At the r2SCAN + spin-orbit coupling level, RbAlBr6 in P1 shows a spin-splitting energy ΔE (VB) of 54 meV and a spin splitting Δ$_{CB}$ of 4 meV.

According to r2SCAN + spin-orbit coupling, Li$_{2}$SiTe$_{3}$ in Cmc2$_{1}$ has a spin-splitting energy ΔE (VB) of 18 meV, a spin-splitting parameter α of the valence band of 0.28 eV Å and a spin splitting Δ$_{CB}$ of 9 meV.